DFT results

Task: estimate the r²SCAN result for ScCmSe3 [Cmcm].
Answer: electron density of states mass 0.65 m_e, effective density of conduction states at 300 K 1.3e+19 per cm³, distance to the next conduction band of its spin 0.34 eV, hole mass 0.51 m_e, hole density of states mass 0.59 m_e and effective density of valence states at 300 K 1.2e+19 per cm³

Q: What does r²SCAN give for Ca2LaPaN4 [P2/m]?
A: The electron density of states mass is 0.70 m_e, the effective density of conduction states at 300 K is 1.5e+19 per cm³, the distance to the next conduction band is 0.22 eV, the hole mass is 3.2 m_e, the hole density of states mass is 7.9 m_e and the effective density of valence states at 300 K is 5.5e+20 per cm³.

Task: estimate the r²SCAN result for Rb2Pb3O6 [C2/m].
Answer: electron density of states mass 4.6 m_e, effective density of conduction states at 300 K 2.5e+20 per cm³, distance to the next conduction band 1.30 eV, hole mass 8.8 m_e, hole density of states mass 17 m_e and effective density of valence states at 300 K 1.8e+21 per cm³

Q: What does r2SCAN+U give for RbMnP3O9 [R3]?
A: The electron density of states mass is 0.55 m_e, the effective density of conduction states at 300 K is 1e+19 per cm³, the distance to the next conduction band of its spin is 1.11 eV, the hole mass is 29 m_e, the hole density of states mass is 17 m_e and the effective density of valence states at 300 K is 1.7e+21 per cm³.

Task: estimate the r²SCAN result for Fr2SrTa2O7 [I4/mmm].
Answer: electron density of states mass 1.0 m_e, effective density of conduction states at 300 K 2.7e+19 per cm³, distance to the next conduction band 0.11 eV, hole mass 3.1 m_e, hole density of states mass 5.5 m_e and effective density of valence states at 300 K 3.2e+20 per cm³

Q: What does r2SCAN+rVV10 give for Ca2MgBiSb [Cmc21]?
A: The electron density of states mass is 0.46 m_e, the effective density of conduction states at 300 K is 7.7e+18 per cm³, the distance to the next conduction band is 1.20 eV, the hole mass is 0.27 m_e, the hole density of states mass is 0.35 m_e and the effective density of valence states at 300 K is 5.2e+18 per cm³.

Q: What does r²SCAN give for Cs2BiPaO6 [Fm-3m]?
A: The electron density of states mass is 0.94 m_e, the effective density of conduction states at 300 K is 2.3e+19 per cm³, the distance to the next conduction band is 2.06 eV, the hole mass is 2.5 m_e, the hole density of states mass is 12 m_e and the effective density of valence states at 300 K is 9.8e+20 per cm³.

Task: estimate the r2SCAN+U+rVV10 result for CoOF3 [C2/m].
Answer: electron density of states mass 31 m_e, effective density of conduction states at 300 K 4.3e+21 per cm³, distance to the next conduction band of its spin 0.05 eV, hole mass 14 m_e, hole mass within layers 9.3 m_e and hole density of states mass 18 m_e

Q: What does r²SCAN give for Al2(SeO4)3 [R-3]?
A: The electron density of states mass is 0.62 m_e, the effective density of conduction states at 300 K is 1.2e+19 per cm³, the distance to the next conduction band is 1.24 eV, the hole mass is 12 m_e, the hole density of states mass is 18 m_e and the effective density of valence states at 300 K is 2e+21 per cm³.

Q: What does r2SCAN+rVV10 give for SnGe3Br8 [R-3m]?
A: The electron density of states mass is 0.53 m_e, the effective density of conduction states at 300 K is 9.7e+18 per cm³, the distance to the next conduction band is 0.85 eV, the hole mass is 2.3 m_e, the hole density of states mass is 7.5 m_e and the effective density of valence states at 300 K is 5.2e+20 per cm³.

Task: estimate the r²SCAN result for hillite Ca2Zn(PO4)2·2H2O.
Answer: electron density of states mass 0.48 m_e, effective density of conduction states at 300 K 8.4e+18 per cm³, distance to the next conduction band 1.47 eV, hole mass 2.6 m_e, hole density of states mass 2.7 m_e and effective density of valence states at 300 K 1.1e+20 per cm³

Q: What does r2SCAN+rVV10 give for Cs6GaSb3 [P21/m]?
A: The electron density of states mass is 0.49 m_e, the effective density of conduction states at 300 K is 8.6e+18 per cm³, the distance to the next conduction band is 0.25 eV, the hole mass is 1.8 m_e, the hole density of states mass is 1.4 m_e and the effective density of valence states at 300 K is 4.2e+19 per cm³.

Q: What does r2SCAN+rVV10 give for HgO2 [C2/m]?
A: The electron density of states mass is 1.0 m_e, the effective density of conduction states at 300 K is 2.6e+19 per cm³, the distance to the next conduction band is 3.04 eV, the hole mass is 1.0 m_e, the hole density of states mass is 2.6 m_e and the effective density of valence states at 300 K is 1e+20 per cm³.

Task: estimate the r²SCAN result for CaYAgS3 [Cmcm].
Answer: electron density of states mass 1.0 m_e, effective density of conduction states at 300 K 2.6e+19 per cm³, distance to the next conduction band 0.16 eV, hole mass 0.99 m_e, hole density of states mass 1.1 m_e and effective density of valence states at 300 K 3e+19 per cm³

Task: estimate the r2SCAN+rVV10 result for Cs3RbBr4 [Cmmm].
Answer: electron density of states mass 0.38 m_e, effective density of conduction states at 300 K 5.9e+18 per cm³, distance to the next conduction band 0.53 eV, hole mass 2.7 m_e, hole density of states mass 14 m_e and effective density of valence states at 300 K 1.3e+21 per cm³

Task: estimate the r²SCAN result for Ga4TiO8 [C2/m].
Answer: electron density of states mass 2.1 m_e, effective density of conduction states at 300 K 7.9e+19 per cm³, distance to the next conduction band 0.79 eV, hole mass 5.1 m_e, hole density of states mass 6.4 m_e and effective density of valence states at 300 K 4e+20 per cm³